DFT results

C at the Σ19 (116)[1-10] symmetric tilt grain boundary in bcc W, interstitial, 3.23 solute atoms per nm² by r2SCAN + Landauer transport (remark: this method missed its lab check on pure metals' clean boundaries; the functionals differ widely on the added resistance; may not be converged) → added area-specific resistance vs. the undoped boundary -0.12 fΩ m², area-normalized resistance 1.18 fΩ m², 1 − T̄ (T̄ = mean electron transmission probability) 50.9 %, areal Landauer conductance 0.4310 ×10¹⁵ S/m²
asymmetric coincidence boundary in fcc Ir (Σ27, 35.4°, (1 4̄ 1)∥(1̄1 4̄ 5)) with an C interstitial, site ranked 134 of 148 from the most stable by a learned potential, 1.06 solute atoms per nm² by LAK + Landauer transport (remark: the same calculation in r2SCAN missed its lab check on pure metals' clean boundaries) → added area-specific resistance vs. the undoped boundary 0.007 fΩ m², area-normalized resistance 0.656 fΩ m², mean reflection coefficient for electrons arriving from the (1 4̄ 1) grain 57.2 %, mean reflection coefficient for electrons arriving from the (1̄1 4̄ 5) grain 56.4 %, areal Landauer conductance 0.8655 ×10¹⁵ S/m²
Ti substituting for Cu at the Σ5 (310)[001] symmetric tilt grain boundary in θ-CuAl2, 1.1 solute atoms per nm² by LAK + Landauer transport (remark: the same calculation in r2SCAN missed its lab check on pure metals' clean boundaries; may include another fault beside the boundary; a lower, rearranged form isn't counted; may not be converged) → added area-specific resistance vs. the undoped boundary 0.268 fΩ m², area-normalized resistance 0.792 fΩ m², 1 − T̄ (T̄ = mean electron transmission probability) 41.9 %, areal Landauer conductance 0.5286 ×10¹⁵ S/m²
B at the Σ9 (114)[1-10] symmetric tilt grain boundary in fcc Rh, interstitial, 0.82 solute atoms per nm² by r2SCAN + Landauer transport (remark: this method missed its lab check on pure metals' clean boundaries; may not be converged) → added area-specific resistance vs. the undoped boundary 0.020 fΩ m², area-normalized resistance 0.430 fΩ m², 1 − T̄ (T̄ = mean electron transmission probability) 50.5 %, areal Landauer conductance 1.175 ×10¹⁵ S/m²
Ni solute at the bcc Mo Σ13 (510)[001] STGB, interstitial, 1.32 solute atoms per nm² by r2SCAN + Landauer transport (remark: this method missed its lab check on pure metals' clean boundaries; may not be converged) → added area-specific resistance vs. the undoped boundary 0.024 fΩ m², area-normalized resistance 0.612 fΩ m², 1 − T̄ (T̄ = mean electron transmission probability) 43.0 %, areal Landauer conductance 0.7029 ×10¹⁵ S/m²